{"compound": "amorphous 1:2:1 indium-gallium-zinc oxide", "system": "O vacancy holding two H (charge +1; as H2; the missing O was bonded to 2 In, 1 Ga and 1 Zn; nearest metals Zn at 2.3 Å, In at 2.3 Å, In at 2.5 Å, Ga at 2.5 Å and In at 3.3 Å)", "method": "HSE06 hybrid DFT", "remark": "not checked against measurements; a learned potential made the glass", "relative energy E_rel (zero at the mean of the two neighboring charge states, positive for a never-stable form) [eV]": 1.67}